Simulation summary

Q: What does r2SCAN+rVV10 give for Rb<sub>4</sub>Pm<sub>3</sub>TmS<sub>8</sub> (R-3m)?
A: The volume is 28.0 Å^3/atom.

Task: estimate the DFT (r2SCAN) result for V<sub>3</sub>Mo<sub>3</sub>Fe (P2<sub>1</sub>/m).
Answer: highest spin moment in any atom-centred sphere 2.32 Bohr magnetons

Task: estimate the DFT (r2SCAN) result for LaSi<sub>3</sub> (Cmcm).
Answer: density of states at the Fermi level 0.36 per eV per atom

Task: estimate the DFT (r2SCAN) result for Al<sub>3</sub>Np(BO<sub>3</sub>)<sub>4</sub> (C2).
Answer: electron density-of-states effective mass 14 mₑ, conduction-band effective DOS at room temperature 1.4e+21 cm^-3, E(next same-spin CB) − E(lowest CB) 0.04 eV, separation between the spin-up and spin-down conduction band minima 0.73 eV, m<sub>h</sub> 34 mₑ and effective hole mass for density of states calculations 17 mₑ

Q: What does r2SCAN+rVV10 give for La<sub>2</sub>In<sub>3</sub>Bi<sub>3</sub> (Pmmm)?
A: The Drude plasma energy ħΩ_p is 5.17 eV, the RMS Fermi velocity is 8.19 ×10⁵ m/s, the ρ<sub>0λ</sub> product is 16.1 ×10⁻¹⁶ Ω m², the ω<sub>p</sub>,min is 3.69 eV, the ħω_p (max) is 6.13 eV and the ρλ along the most favorable axis is 12.0 ×10⁻¹⁶ Ω m².

Task: estimate the DFT (r2SCAN) result for Ca<sub>3</sub>Ga<sub>2</sub>Ge<sub>4</sub>O<sub>14</sub> (C2).
Answer: linear pressure coefficient of E<sub>g</sub> 54.3 meV/GPa, computed V(dE_g/dV) -6.34 eV, computed a<sub>V</sub> (lowest direct gap) -5.72 eV and bulk modulus of elasticity 117 GPa

Task: estimate the r2SCAN+rVV10 result for K<sub>2</sub>Pb<sub>2</sub>SeS<sub>2</sub> (C2/m).
Answer: centroid of the occupied Se 4p PDOS (E<sub>VBM</sub> = 0) -1.08 eV, S 3p electron count per atom (filled states) 4.8 and centroid of the occupied S 3p PDOS (E<sub>VBM</sub> = 0) -2.18 eV

Q: What does r2SCAN+rVV10 give for NaTlNpCl<sub>5</sub> (C2/c)?
A: The volume is 31.0 Å^3/atom.

Task: estimate the r2SCAN+rVV10 result for Eu3AsSe2 (Immm).
Answer: density of states at the Fermi level 1.25 per eV per atom

Q: What does DFT (r2SCAN) give for YAgAl (Pnma)?
A: The bare conduction-electron plasma energy E<sub>p</sub> is 3.57 eV, the minimum unscreened ħω_p over polarizations is 3.15 eV, the position of the lowest plasmon resonance is 12.74 eV, the Q<sub>LSP</sub> (−ε′/ε″) at 633 nm is 0.43, the solar absorptance of an opaque sample is 42 % and the visible light transmittance of a 10 nm film is 37 %.

Task: estimate the hybrid DFT (HSE06) result for MgCr<sub>3</sub>VS<sub>8</sub> (R3m).
Answer: computed direct gap E<sub>g</sub>^dir 1.13 eV

Q: What does DFT (r2SCAN) give for NbNiIrAl (I-4m2)?
A: The ⟨q<sub>Bader</sub>⟩(Nb) is 1.29 e, the ⟨q<sub>Bader</sub>⟩(Ni) is -0.49 e, the ⟨q<sub>Bader</sub>⟩(Ir) is -2.58 e and the ⟨q<sub>Bader</sub>⟩(Al) is 1.78 e.